First-principles data

1. Cu₄SnSb₁₀ in R3m: PET-OMat-S (machine-learned potential) (remark: without LO-TO splitting) highest phonon wavenumber at q = 0 (without LO–TO splitting) 205 1/cm
2. Au₃InSnBi in R3: DFT-r2SCAN (remark: without LO-TO splitting) highest phonon wavenumber at q = 0 (without LO–TO splitting) 147 1/cm